The complex formed by Ti incorporated on the Mg sublattice and the Mg vacancy (TiMg–VMg) in cubic MgO [Fm-3m] (charge +2, spin 1, about C2v symmetry, nucleus: Ti with 6 O at 1.88 to 2.10 Å, part of the defect, 4.58 Å from the atom with the most spin) was studied in PBEsol on HSE06 geometries (remark: transition-metal guests' couplings missed their lab check; HSE06, which gave the structure, may spread the hole too far), where its isotropic ⁴⁷Ti hyperfine coupling a equals -0.01 MHz and its axial ⁴⁷Ti hyperfine coupling b (A∥ = a + 2b) equals -0.03 MHz.

Co incorporated on the Ti sublattice (CoTi) in anatase (TiO2) (charge 0, spin 1/2, about C2v symmetry, nucleus: Ti with 6 O at 1.94 to 1.96 Å, 3.74 Å from the atom with the most spin, mean of 2 alike) was studied in r²SCAN on HSE06 geometries (remark: hardly checked against measurements for such a metal; a lower, rearranged state exists; in a test radical the isotropic part was over 25% off the all-electron value), where its isotropic ⁴⁷Ti hyperfine coupling a equals -2.96 MHz and its axial ⁴⁷Ti hyperfine coupling b (A∥ = a + 2b) equals -0.55 MHz.